Computed values

## NbAs2 in C2/m
r2SCAN+rVV10 results
density: 7.44 g/cm³
energy above competing phases: -90 meV/atom
cohesive energy: 4.93 eV/atom
states at Fermi level: 0.07 per eV per atom
experiment: density = 7.41 g/cm³ (monoclinic)

## BaSiN2 in Cmce
DFT-r2SCAN results
density: 5.27 g/cm³
energy above competing phases: -133 meV/atom
cohesive energy: 5.44 eV/atom